## Fe3Rh2 (#123)
r2SCAN results
lightness (L*): 80
redness (a*): 0.00
colour coordinate b*: -2
chroma (C*ab): 2

## MoAl (P4/nmm)
r2SCAN results
lightness (L*): 75
redness (a*): 0.00
colour coordinate b*: -7
chroma (C*ab): 7

## Y2Zn16Al (R3m)
r2SCAN results
lightness (L*): 83
redness (a*): 0.00
colour coordinate b*: -5
chroma (C*ab): 5

## Y4RuCu2In (#166)
r2SCAN results
lightness (L*): 74
redness (a*): -1
colour coordinate b*: 4
chroma (C*ab): 4